When a shorted FeCAP made of (001)-oriented Pca21 Hf$_{0.5}$Zr$_{0.5}$O$_{2}$ and W(110) electrodes (8 cation planes, ordered alloy, bcc W strained to fit the film, single-domain abrupt model, P vs cubic fluorite, top-interface electrode layer of Nb instead of W, P↑ toward the top) is calculated with RPBE on r²SCAN+rVV10 geometries (remark: not checked against measurements), the shift of the top interface's electron barrier from the unmodified interface's is -0.76 eV.
We ran PBEsol on r²SCAN+rVV10 geometries on a short-circuited metal-insulator-metal stack (metal: Mo(110), insulator: wurtzite Al$_{0.67}$Sc$_{0.33}$N(0001)) (8 cation planes thick, ordered alloy with zigzag chains of the rarer cation, bcc Mo strained to fit the film, abrupt single-domain model, with Pt in place of the metal of the electrode's first plane at its top interface, polarized toward the top interface) (remark: not checked against measurements; an electrode reconstructed) and found that its shift of the top interface's electron barrier from the unmodified interface's is 0.18 eV.